rSCAN predicts that niobium tetratelluride [P4/mcc, #124] (remark: doubtful: it includes the strain energy of another functional's geometry) has a formation energy from the elements of -0.36 eV/atom.
r²SCAN gives Sc7P3 [P63mc, #186] a formation energy from the elements of -1.08 eV/atom.
GGA-PBEsol gives Ni4Rh3PdAs2P2 [P1, #1] a formation energy from the elements of -0.55 eV/atom.
GGA-PBEsol predicts that NbSrSb2 [R-3m, #166] has a formation energy from the elements of -0.42 eV/atom.
r²SCAN gives LaSc6AlN8 [C2/m] a formation energy from the elements of -1.87 eV/atom.
optB86b-vdW predicts that TiSHCl [R3m, #160] (remark: doubtful: it includes the strain energy of another functional's geometry) has a formation energy from the elements of -1.25 eV/atom.
HSE gives Hf3Mo2C3N2 [I4/mmm] a formation energy from the elements of -0.85 eV/atom.
vdW-DF-cx gives AuTi4AsP2 [P-6m2, #187] (remark: doubtful: it includes the strain energy of another functional's geometry) a formation energy from the elements of -0.94 eV/atom.
r²SCAN+D3(BJ) predicts that TaZrHfS6 [R3, #146] has a formation energy from the elements of -1.63 eV/atom.
r²SCAN gives SnPb3Se4 [C2/m, #12] a formation energy from the elements of -0.61 eV/atom.
r²SCAN predicts that CoTi2Te4 [C2/m] has a formation energy from the elements of -0.57 eV/atom.
SOGGA gives Pt2Rh3Co3 [Pmm2, #25] (remark: doubtful: it includes the strain energy of another functional's geometry) a formation energy from the elements of 0.01 eV/atom.